[r²SCAN] La2Pt15Ag2 (space group R-3m): unscreened Drude plasma energy = 3.70 eV, lowest bare plasma energy over all polarisations = 3.43 eV, plasmonic quality factor −ε_1/ε_2 at 633 nm = 0.34, solar absorptance α_s (opaque) = 34 %, T_lum (film thickness 10 nm) = 22 %, hyperbolic spectral bandwidth Δ(ħω) = 0.00 eV
[r²SCAN] Y2AgAu4Al3 (space group P-4m2): unscreened Drude plasma energy = 5.22 eV, lowest bare plasma energy over all polarisations = 3.70 eV, lowest plasmon energy = 10.99 eV, plasmonic quality factor −ε_1/ε_2 at 633 nm = 1.4, solar absorptance α_s (opaque) = 32 %, T_lum (film thickness 10 nm) = 48 %
[r²SCAN] Nb5Rh6Ga (space group Immm, No. 71): unscreened Drude plasma energy = 2.73 eV, lowest bare plasma energy over all polarisations = 2.02 eV, lowest plasmon energy = 13.45 eV, solar absorptance α_s (opaque) = 38 %, T_lum (film thickness 10 nm) = 16 %, hyperbolic spectral bandwidth Δ(ħω) = 0.00 eV
[r²SCAN] V2CoRh3 (space group Cmmm, No. 65): unscreened Drude plasma energy = 4.55 eV, lowest bare plasma energy over all polarisations = 4.22 eV, lowest plasmon energy = 10.25 eV, plasmonic quality factor −ε_1/ε_2 at 633 nm = 0.13, solar absorptance α_s (opaque) = 32 %, T_lum (film thickness 10 nm) = 9 %